With PBEsol on HSE06 geometries, we obtain for a Co_Sn center in cassiterite (SnO2) (charge +1, spin 1, about C2v symmetry, nucleus: Co with 6 O at 1.81 to 1.99 Å, part of the defect and with the most spin) (remark: transition-metal guests' couplings missed their lab check; the ground state is unsure; another electronic state than HSE06's; not a gapped ground state in this method; the orbital term is left out, and may be large) an isotropic ⁵⁹Co hyperfine coupling a of -84.9 MHz and an axial ⁵⁹Co hyperfine coupling b (A∥ = a + 2b) of -40.2 MHz. With DD-PBE0 on HSE06 geometries, we obtain for interstitial Co in α-Al2O3 (R-3c) (charge 0, spin 1/2, about C1 symmetry, nucleus: Co with 4 O at 1.91 to 2.24 Å and 1 Al at 2.07 Å, part of the defect and with the most spin) (remark: transition-metal guests' couplings missed their lab check; this charge is never the stable one; the orbital term is left out, and may be large) an isotropic ⁵⁹Co hyperfine coupling a of -616 MHz and an axial ⁵⁹Co hyperfine coupling b (A∥ = a + 2b) of -159 MHz.